Computed values

atomic F adsorbed on Ru/Si-terminated CsCl-type RuSi(110) precovered with 15.4 F per nm², A = 0.97 nm²; rev-vdW-DF2 (remark: the surface itself rearranges; the layer rearranges into a lower form than its reference; an adsorbed state may be short-lived; the layer has a lower arrangement that the search missed; the search may have missed a lower arrangement of the layer; may include a further rebuilding of the surface; the layer is metastable); shortest bond from adsorbate F to surface Si: 1.66 Å; shortest bond from adsorbate F to surface Ru: 2.37 Å
IrF6* on Si-terminated IrSi(011) (b < a < c) at a preadsorbed I coverage of 7.6 nm⁻², A = 1.57 nm²; rev-vdW-DF2 (remark: the layer rearranges into a higher form than its reference, and a lower one may exist); shortest bond from adsorbate F to surface Si: 1.70 Å; longest Ir-F bond length within the adsorbate: 2.20 Å